DFT results

Compound, Symmetry, System, expt., Functional, Computed VBM–CBM gap [eV]
CaWO4, I41/a, -, -, SCAN, 4.40
BiLi2NbO6, "R-3, no. 148", "(11-20) facet, 5.2 Å film", -, HSE06@PBE, 2.70
beta-silicon nitride, -, "(0001) facet, 5.9 Å film", bulk Si3N4 (amorphous): band gap 5.0 eV (approximate value), HSE06, 3.51
GaAlNAs, P3m1, "(11-20) surface, 3.6 Å film", -, optB88-vdW, 2.13